{"formula": "TiNbMnRu", "sg": "F-43m", "xc": "PET-OMat-S (machine-learned potential)", "remark": "without LO-TO splitting", "ω_max(Γ) [cm^-1]": 254}
{"formula": "Ti2WB2", "sg": "P4/mbm", "case": "(100) surface, 9.0 Å film", "xc": "TM", "density of electronic states g(E) within roughly 0.2 eV on either side of the Fermi level [states/eV per atom]": 0.604}
{"formula": "Mg-Cu-In compound Mg₄CuIn", "sg": "C2/c, No. 15", "case": "(001) facet, d_slab = 9.9 Å", "xc": "DFT-HSE06", "computed VBM–CBM gap [eV]": 0.00}
{"formula": "Mn-Pt-Cu compound MnPtCu₂", "sg": "I4/mmm, No. 139", "case": "(100) facet, d_slab = 7.4 Å", "xc": "DFT-PBEsol", "density of electronic states g(E) within roughly 0.2 eV on either side of the Fermi level [states/eV per atom]": 0.512, "spin polarization near the Fermi level [%]": -35.41, "maximum local spin moment [μB]": 4.067}
{"formula": "YCo4Sn6", "sg": "I-42m", "xc": "DFT-PBEsol", "density of electronic states g(E) within roughly 0.4 eV on either side of the Fermi level [states/eV per atom]": 0.588, "isotropic shear modulus μ (Hill approximation) [GPa]": 58.99, "Hill-averaged Young's modulus [GPa]": 151.4, "single-crystal elastic constant C11 [GPa]": 207.9, "single-crystal elastic constant C12 [GPa]": 50.11, "single-crystal elastic constant C13 [GPa]": 80.23}
{"formula": "LuBiO₂ (lutetium bismuth oxide)", "sg": "R-3m, No. 166", "case": "(11-20) facet, d_slab = 6.8 Å", "xc": "vdW-DF-cx", "surface formation energy [J m⁻²]": 1.17}
{"formula": "ordered Sn₀.₄Ge₀.₆Se₀.₄Te₀.₆", "sg": "R3m, No. 160", "xc": "DFT-PBEsol", "single-crystal elastic constant C33 [GPa]": 54.58, "single-crystal elastic constant C44 [GPa]": 13.92, "Hill-averaged Poisson ratio": 0.323, "longitudinal sound velocity vl (polycrystalline) [km s⁻¹]": 3.276, "polycrystalline shear wave velocity [km s⁻¹]": 1.675, "elastic Debye temperature θD [K]": 188.0}
{"formula": "Rb₅NaO₂Te", "sg": "P4/mmm, No. 123", "case": "Cl-for-Te substitution (Cl_Te), 1 out of 4", "xc": "DFT-HSE06", "remark": "doubtful", "computed max. energy gap near EF [eV]": 1.035, "total magnetization of the cell [μB]": 1}
{"formula": "Co-Sn compound Co₈Sn", "sg": "I4/mmm, No. 139", "case": "(100) facet, d_slab = 11.3 Å", "xc": "DFT-r2SCAN", "work function [eV]": 4.18}
{"formula": "MgRhIn2", "sg": "Cmcm", "case": "(001) surface, 4.2 Å film", "xc": "DFT-r2SCAN", "surface formation energy [J m⁻²]": 1.07}
{"formula": "ordered Zr₀.₂₅Ti₀.₇₅Ge₀.₇₅Si₁.₂₅", "sg": "P2, No. 3", "case": "In-for-Ge substitution (In_Ge) (next to 2 Ge, 3 Si, 3 Ti and 2 Zr), 1 out of 9", "xc": "DFT-r2SCAN", "lattice parameter along the a axis [Å]": 4.963, "length of lattice vector b [Å]": 8.559, "lattice parameter c [Å]": 5.049, "mean distance between the dopant and its 10 nearest neighbours [Å]": 2.842, "volume change per atom [%]": 1.545}
{"formula": "Sc₂Ni₂Si (scandium nickel silicide)", "sg": "C2/c, No. 15", "case": "(010) facet, d_slab = 5.0 Å", "xc": "vdW-DF3-opt2", "density of electronic states g(E) within roughly 0.2 eV on either side of the Fermi level [states/eV per atom]": 0.843}
{"formula": "Hf₂ZrCr₂N₅ (hafnium zirconium chromium nitride)", "sg": "R-3m, No. 166", "case": "neutral Cr vacancy (V_Cr), supercell of 40 atoms", "xc": "DFT-r2SCAN", "density of electronic states g(E) within roughly 0.4 eV on either side of the Fermi level [states/eV per atom]": 0.308, "spin polarization near the Fermi level [%]": -4.40, "total magnetization of the cell [μB]": 15.69, "maximum local spin moment [μB]": 2.713}
{"formula": "Ca-La-Zn compound Ca₂LaZn₃", "sg": "P4/mmm, No. 123", "case": "(110) facet, d_slab = 10.2 Å", "xc": "DFT-HSE06", "work function [eV]": 2.96}
{"formula": "MgGeAsP", "sg": "I212121", "xc": "DFT-r2SCAN", "elastic Debye temperature θD [K]": 348.7}
{"formula": "Sc₂BiO (scandium bismuth oxide)", "sg": "P4/nmm, No. 129", "case": "(100) facet, d_slab = 10.5 Å", "xc": "HSEsol", "computed VBM–CBM gap [eV]": 0.00}